First-principles data

Calculations on Zr_Nb (4-fold site) in strontium niobium oxide (SrNb₅O₈) in P4/m (sublattice concentration 1/10) with DFT-PBEsol (remark: doubtful: the average over energy may be far from the value at the Fermi level itself, and can even change the other way) yield a density of electronic states g(E) within roughly 0.4 eV on either side of the Fermi level of 0.225 states/eV per atom. With WC, we obtain for Ca₃SnPb₂Hg₃O₆Cl₆ in Cm a hole conductivity effective mass (directional harmonic mean) of 1.080 mₑ. With TASK, we obtain for the (001) facet of sodium silver chloride (Na₂AgCl₃) in I4/mmm (8.3 Å thick film) a computed direct band gap of 4.914 eV. With mBEEF, we obtain for a sheet of PbGe₂Br₆ in C2/m (1-layer) an E_vac − E_CBM of 4.20 eV. With DFT-r2SCAN, we obtain for P_N (next to 3 Nb and 3 Zr) in ordered ZrTa₀.₅Nb₁.₅N₃ in Pm (sublattice concentration 1/12) a unit-cell edge length a of 3.071 angstrom, a b of 5.637 angstrom, a lattice parameter c of 8.157 angstrom, an average distance from the impurity site to the 6 nearest atoms of 2.403 angstrom and a ΔV/V (per-atom volumes) of 4.440 %. With DFT-PBEsol, we obtain for neutral Co_In in cobalt nickel indium antimonide (CoNiInSb) in Pmma (cell size N_atoms = 32) an average outward relaxation of the first-neighbor shell around the defect of -0.167 angstrom and a maximum displacement of a host atom from its unrelaxed position of 0.183 angstrom. Calculations on Mg3Ga in R-3m with DFT-PBEsol yield a bulk modulus B of 44 GPa. With DFT-r2SCAN, we obtain for a (11-20) film of CaLa₂Ir intermetallic (approximately 8 Å thick, indexed in the ordered unit cell, with Y on the outermost Ca sites) a density of electronic states g(E) within roughly 0.2 eV on either side of the Fermi level of 0.934 states/eV per atom, a spin polarization near the Fermi level of 7.26 % and a maximum local spin moment of 0.740 μ_B. Calculations on CaLa₄Y intermetallic in P4/mmm with DFT-HSE06 yield a density of electronic states g(E) within roughly 0.2 eV on either side of the Fermi level of 1.113 states/eV per atom. In experiments on YCuO2 (phase not stated), the optical gap is 3.5 eV. With r2SCAN+rVV10, we obtain for 3R delafossite YCuO₂ a computed largest spacing between adjacent energy levels near the Fermi level of 2.886 eV and a computed E_LUMO − E_HOMO of 2.886 eV. Calculations on ZnInPO in Pmc21 with DFT-r2SCAN yield a mass per unit volume of 5.312 g/cm3, an average distance from each atom to its closest neighbor of 2.156 angstrom, a unit-cell edge length a of 3.886 angstrom, a b of 6.205 angstrom, a lattice parameter c of 5.890 angstrom and an average bond length from P to its 4 closest atoms of 2.408 angstrom. Calculations on neutral Ga_Zn in ZnGa₂GeO₆ in P-3m1 (cell size N_atoms = 40) with DFT-r2SCAN yield an average outward relaxation of the first-neighbor shell around the defect of -0.088 angstrom and a maximum displacement of a host atom from its unrelaxed position of 0.090 angstrom. Calculations on the (110) facet of HfPd₂Ag intermetallic in P4/mmm (12.0 Å thick film) with LDA (VWN) yield a density of electronic states g(E) within roughly 0.2 eV on either side of the Fermi level of 0.409 states/eV per atom. With r2SCAN+D3(BJ), we obtain for Ge substituting for Ta in 1T-TaS2 in P-3m1 (1 in 9) an energy of substitution of 2.57 eV. Experiment gives bulk NaCl (NaCl structure, Fm-3m) a band gap of 8.6 eV. Calculations on the (001) surface of rock-salt NaCl in Fm-3m (8.4 Å film) with HSE06@PBE yield a computed direct band gap of 6.373 eV. Calculations on a sheet of BiSb3S2Te4 in Pm (2 layers) with r2SCAN+D3(BJ) (remark: doubtful) yield an ionisation energy of 4.91 eV. Calculations on the (110) facet of MoRu₂Ni₂ intermetallic in I4mm (3.7 Å thick film) with r2SCAN+rVV10 yield a surface energy σ of 2.98 J/m². With HISS, we obtain for a sheet of hafnium titanium vanadium selenide (HfTi₂VSe₈) in P2/m (N = 2 layers) a magnetic moment per atom of 0.14 μB/atom. Calculations on the (100) facet of MnCoGa intermetallic in I4mm (5.9 Å thick film) with HSE12 yield a density of electronic states g(E) within roughly 0.2 eV on either side of the Fermi level of 0.215 states/eV per atom, a spin polarization near the Fermi level of 31.63 % and a maximum local spin moment of 4.237 μ_B. With DFT-r2SCAN, we obtain for a neutral Sr vacancy in SrPd3Au2 in P6/mmm (36-atom cell) a density of electronic states g(E) within roughly 0.4 eV on either side of the Fermi level of 0.609 states/eV per atom. With DFT-r2SCAN, we obtain for the (010) surface of Sr3SSe2 in Immm (12.3 Å film) an E_vac − E_CBM of 1.95 eV. Calculations on FrAgSnCl₂F₄ in C2 with PET-MAD-S 1.6+D3(BJ) (machine-learned potential) yield a S-wave velocity of the polycrystalline material of 1.040 km s⁻¹ and an elastic Debye temperature θD of 120.2 K. Calculations on neutral Mn_Au (site 1 of 4) in Mn₂Au₉Ag intermetallic in P4/mmm (relative to the pure elements, supercell of 24 atoms) with DFT-PBEsol (remark: not the ground state) yield a defect formation energy of 0.06 eV. With DFT-PBEsol, we obtain for RhCo2Ir6 in Immm a spin polarization near the Fermi level of -1.22 %.